Computed values

When Ag₂AlGaTe₆Zn₂ (#1) is calculated with hybrid DFT (HSE06), the energy of mixing from AgZnGaTe3 and AgZnAlTe3 in the Cm structure is 0.167 meV/atom.